Simulation summary

TlGaF6 (R-3) by DFT (PBEsol) → formation enthalpy -2.20 eV atom⁻¹
Sn7Ge6Pb3 (Pm) by hybrid DFT (HSE06) → theoretical E_gap 0.00 eV
AgAuGa2Se4 (I-4) by HISS → average volume per atom 24.4 Å³ per atom
GaAl7N4Sb4 (R3m) by DFT (r2SCAN) → ρ 4.679 g/cc, average nearest-neighbour interatomic distance 2.240 angstrom, cell length a 3.099 angstrom, lattice parameter c 102.7 angstrom, mean distance d_avg of the 4 nearest atoms from the Sb site 3.021 angstrom
Zr2Zn2Ag2InAl (P-4m2) by DFT (PBEsol) → lowest zone-center optical phonon frequency (negative if imaginary) 33.48 1/cm
MgCdIn4O8 (F-43m) by DFT (r2SCAN) → highest Gamma-point phonon wavenumber of the calculated cell 627.3 1/cm, energy relative to the composition-weighted average of CdIn2O4 and MgIn2O4 in their Fd-3m forms 9.449 meV atom⁻¹
HfNb3Zn4 (I4/mmm) by vdW-DF-cx → N(E) within ~0.2 eV of E_F 0.592 states/eV per atom
CsScSSe (R3m) by PET-OMAD-S (machine-learned potential) → bulk modulus 45 GPa
Ca3CoC4 (C2/m), -0.5% biaxial strain parallel to (100) by DFT (PBEsol) → N(E) within ~0.2 eV of E_F 0.309 states/eV per atom, strain energy 0.191 meV atom⁻¹, average in-plane normal stress (+ tensile, − compressive) -0.430 GPa
Pb3Hg5S6Se2 (P3m1) by DFT (r2SCAN) (remark: doubtful: the gap is so narrow that the bands may be crossed or inverted) → theoretical E_gap 0.13 eV
Tm2In (P63/mmc), at 4 GPa by DFT (PBEsol) → theoretical E_gap 0.00 eV
BaBi (P-62m) by DFT (r2SCAN) → ρ 6.246 g/cc, average nearest-neighbour interatomic distance 3.355 angstrom, cell length a 9.501 angstrom, lattice parameter c 7.066 angstrom, mean first-shell distance at the Bi site 3.096 angstrom
Ca6Bi3IBr2 (C2/m) by hybrid DFT (HSE06) → theoretical minimum direct energy gap 1.327 eV, hole effective mass (harmonic mean over directions) 0.372 m_0
zincblende BP by GW (G0W0@PBE) → theoretical E_gap 1.99 eV; vs measured: band gap = 2.1 eV
InGa2AsSb2 (P3m1), -4.5% biaxial strain in the (10-10) plane, other dimensions held by vdW-DF-cx → N(E) within ~0.2 eV of E_F 0.068 states/eV per atom
HfTaIr4Zn2 (P4/mmm) by r2SCAN+SOC (remark: doubtful: it includes the strain energy of another functional's geometry) → formation enthalpy -0.72 eV atom⁻¹